Simulation summary

Sc2FeSi2 (space group C2/m) by r²SCAN -> Bader partial charge averaged over Sc sites 1.52 e, Bader partial charge averaged over Fe sites -0.59 e, Bader partial charge averaged over Si sites -1.23 e
BaCuF5 (space group C2/m, monoclinic) by r²SCAN -> electron effective mass mn* (density of states) 8.8 m₀, electron effective density of states (Nc) at 300 K 6.5e+20 cm⁻³, gap to the next-higher conduction band in the same spin channel 0.91 eV, hole mass 14 m₀, valence-band density-of-states effective mass 17 m₀, Nv at 300 K 1.7e+21 cm⁻³